{"formula": "a single Ru adatom on bare θ-TaN(0001), ending in Ta", "xc": "rev-vdW-DF2", "shortest adatom–Ta bond length at the saddle point of the hop with the lowest activation energy [Å]": 2.41, "vertical distance above the clean surface's outermost atom at the saddle of the minimum-barrier hop [Å]": 1.85, "QTAIM (Bader) charge at the saddle point of the lowest-barrier hop [e]": -0.86, "unsigned Hirshfeld spin moment of the adatom in the transition state for the easiest hop [Bohr magnetons]": 0.00}
{"formula": "isolated Cu adatom on Ta(110) with 25% Ni in the top layer", "xc": "GGA-PBEsol", "remark": "the added element's arrangement is assumed", "shortest adatom–Ta bond length at the saddle point of the hop with the lowest activation energy [Å]": 2.49, "vertical distance above the clean surface's outermost atom at the saddle of the minimum-barrier hop [Å]": 2.03, "QTAIM (Bader) charge at the saddle point of the lowest-barrier hop [e]": -0.35, "unsigned Hirshfeld spin moment of the adatom in the transition state for the easiest hop [Bohr magnetons]": 0.00}